DFT results

| Compound | Case | Functional | Remark | Lower bound on log10 of the ratio of uptake rates, W(110) to Si3N4, at 150 °C | Lower bound on log10 of the ratio of uptake rates, W(110) to Si3N4, at 250 °C | Lower bound on log10 of the ratio of uptake rates, W(110) to Si3N4, at 350 °C | Upper estimate of log10 of the uptake rate on W(110) relative to Si3N4 at 150 °C | Upper estimate of log10 of the uptake rate on W(110) relative to Si3N4 at 250 °C | Upper estimate of log10 of the uptake rate on W(110) relative to Si3N4 at 350 °C |
|---|---|---|---|---|---|---|---|---|---|
| bare W(110) surface versus an amorphous Si3N4 surface with 4.3 NH2 per nm² and 4.3 NH per nm² | initial uptake of HfCl4 after the inhibitor iodoethane (100 Pa; a full layer wherever it stays), precursor at 10 Pa | transition-state theory on r2SCAN+rVV10 (no better than guessing on published processes) | this method missed its lab check on sticking probabilities; first steps on ideal surfaces, not a film's selectivity; one patch of a glass that a learned potential made; the limits are for a further step that takes 1 s or no time; the slab has a lower form; this approach missed its lab check on selectivity; uptake on Si3N4 may be too high; uptake on W(110) is rough | -17.5 | -17.6 | -17.6 | -4.5 | -4.5 | -4.5 |